Computed values

compound & symmetry & system & theory & remark & result \\
\hline
a-SiO2 (4.1 OH/nm²) & - & band of the torsion of OH bonded to Si (the lower in wavenumber of 2 such; one mode per cell) at the reacting site after the step O-H* + SiMe3(OEt) → O-SiMe2(OEt)* + CH4, lateral cell size 1.5 nm² & rev-vdW-DF2 & not checked against measurements; one small patch, and a learned potential made the glass; the product may have lower forms & surface-normal component of the infrared intensity per cell 21 km/mol \\
diamond cubic Si & Fd-3m & C on Si's site next to Sb on Si's site, net spin 1 μB at charge 0 and 0 μB at charge -1 & DD-r2SCAN & from an extrapolated curve; such barriers missed their lab check, and real ones can be far lower & classical hole capture barrier at charge -1 from the configuration coordinate diagram 1.53 eV \\
gas-phase ligand exchange between TiH2Br2 and BH3 to form TiH3Br and BH2Br & - & - & collision-limit rate theory on r2SCAN-D4//ωB97X-D3(BJ) & not checked against measurements; no saddle was found, and the real rate may be far lower; the pair may be trapped as a complex & decadic logarithm of an upper limit on the reaction rate constant in cm³ per molecule per second at 100 °C in the high-pressure limit -26.4; decadic logarithm of an upper limit on the reaction rate constant in cm³ per molecule per second at 200 °C in the high-pressure limit -22.6; decadic logarithm of an upper limit on the reaction rate constant in cm³ per molecule per second at 300 °C in the high-pressure limit -20.1; decadic logarithm of an upper limit on the reaction rate constant in cm³ per molecule per second at 400 °C in the high-pressure limit -18.4 \\
monoclinic ZrO2(001) hydroxylated to 7.5 bridged OH groups/nm² & - & surface O atom (bonded to H and 2 Zr, and to Zr of the adsorbate; level with the adsorbate-free surface's top heavy atom) beside the adsorbed product of the step O-H* + Zr(NMe2)4 → O-Zr(NMe2)3* + HNMe2, areal coverage of 0.93 per square nanometer & r2SCAN ΔSCF on r2SCAN+rVV10 geometries & its lab check passed, but had no case like this; the product may have lower forms & O 1s core-level binding energy (CLBE, from the surface's pre-adsorption vacuum level, aligned to one measured peak) 536.86 eV; ΔBE(O 1s) vs. the substrate peak 1.84 eV; O 1s core-level shift excluding final-state screening, relative to the same line of the substrate 0.83 eV; final-state component of the O 1s CLS (referenced to the substrate line) 1.01 eV \\
polar o-HfO2 with 6.25% of the cations replaced by Gd and 1.56% of the O sites left vacant as compensation & - & (111) film, biaxial strain ε = +2%, one Hf30Gd2O63 quasirandom cell, lowest-lying unconstrained +P to −P path found, 32 f.u. & PBEsol & not checked against measurements & ferroelectric switching barrier 29.1 meV per formula unit \\
gas-phase ligand exchange between RhCl3 and SiH(CH3)3 to form RhHCl2 and SiCl(CH3)3 & - & - & ωB97M-V//ωB97X-D3(BJ) & - & κ_Eckart (singlet path, highest TS, 100 °C) 1; κ_Eckart (singlet path, highest TS, 200 °C) 1; κ_Eckart (singlet path, highest TS, 300 °C) 1; κ_Eckart (singlet path, highest TS, 400 °C) 1 \\
HfZrO4 & Pc & N–Al defect pair (N_O–Al_Zr), polar orthorhombic phase, Hf and Zr in alternate (001) planes, charge -1, spin 1/2, on the O site with 1 Hf and 2 Zr at a mean 2.11 Å, about C1 symmetry, nucleus: Al with 5 O at 1.92 to 2.06 Å and 1 N at 1.97 Å, part of the defect, 1.97 Å from the atom with the most spin & PBEsol on HSE06 geometries & the isotropic part lacks core polarization & isotropic hyperfine parameter a for ²⁷Al -34.9 MHz; ²⁷Al anisotropic hyperfine constant b (A∥ = a + 2b) 0.91 MHz \\
gaseous VCl3(NEt2) & - & name: trichloro(diethylamido)vanadium & B2GP-PLYP-D3(BJ)//ωB97X-D3(BJ) & not checked against measurements; the double hybrid and the other functionals disagree; spin-contaminated; the ion is at best metastable & adiabatic IE 6.45 eV \\